First-principles data

## bare (-111) surface of monoclinic HfO2, surface Hf atom (bonded to 5 O, and to Cl of the adsorbate; 0.9 Å below the adsorbate-free surface's top heavy atom; one of 2 alike) beside the adsorbed product of the step HfCl3* → HfCl2* + Cl* (earlier: HfCl4 dissociates at its bond to Cl), coverage 0.76 per nm²
PBEsol ΔSCF on r2SCAN+rVV10 geometries results
remark: its lab check passed, but had no case like this; the product may have lower forms; less sure for a transition metal in a compound
Hf 4f7/2 relative binding energy (substrate line set to zero): 0.11 eV